crystal	case	method	remark	core-level O 1s binding energy (from the vacuum level of the adsorbate-free surface, calibrated to one measured line) [eV]	core-level O 1s binding-energy shift (relative to the substrate's own line) [eV]
clean m-ZrO2(-111)	O atom (in ClOS; bonded to S, and to Zr of the surface) of reacted SOCl2 (split into ClOS (on O and Zr) and Cl (on Zr)), adsorption density 0.75 nm⁻²	PBEsol ΔSCF on r2SCAN+rVV10 geometries	its lab check passed, but had no case like this; other products may be lower	537.58	2.24
hydroxylated monoclinic (-111) HfO2 with surface densities of 2.3 × 10¹⁴ cm⁻² terminal OH, 2.3 × 10¹⁴ cm⁻² bridging OH and 2.3 × 10¹⁴ cm⁻² H2O	surface O atom (bonded to H and Hf, and to Mg of the adsorbate; level with the adsorbate-free surface's top heavy atom) beside the adsorbed product of the step O-H* + MgCp2 → O-Mg(C5H5)* + CpH, adsorption density 0.76 nm⁻²	HSE06 ΔSCF on r2SCAN+rVV10 geometries	its lab check passed, but had no case like this; the product may have lower forms	535.83	1.11